{"formula": "Se78As11Ge11 glass", "xc": "r2SCAN+rVV10", "remark": "a learned potential made the glass; its conductivities tend to be high", "Cahill-Pohl minimum thermal conductivity at 300 K [W/(m K)]": 0.24, "Cahill-Pohl minimum thermal conductivity at high temperature [W/(m K)]": 0.24, "longitudinal speed of sound [km/s]": 2.04, "transverse speed of sound [km/s]": 1.08}
{"formula": "amorphous La60Al21Hf19 oxide", "xc": "r2SCAN+rVV10", "remark": "a learned potential made the glass", "Cahill-Pohl minimum thermal conductivity at 300 K [W/(m K)]": 0.78, "Cahill-Pohl minimum thermal conductivity at high temperature [W/(m K)]": 0.85, "longitudinal speed of sound [km/s]": 4.60, "transverse speed of sound [km/s]": 2.35}
{"formula": "amorphous Si73Zr12Ti9B6 oxide", "xc": "r2SCAN+rVV10", "remark": "a learned potential made the glass", "Cahill-Pohl minimum thermal conductivity at 300 K [W/(m K)]": 0.95, "Cahill-Pohl minimum thermal conductivity at high temperature [W/(m K)]": 1.1, "longitudinal speed of sound [km/s]": 5.21, "transverse speed of sound [km/s]": 3.08}
{"formula": "amorphous In10S71Se19", "xc": "r2SCAN+rVV10", "remark": "a learned potential made the glass; its conductivities tend to be high", "Cahill-Pohl minimum thermal conductivity at 300 K [W/(m K)]": 0.30, "Cahill-Pohl minimum thermal conductivity at high temperature [W/(m K)]": 0.30, "longitudinal speed of sound [km/s]": 2.42, "transverse speed of sound [km/s]": 1.29}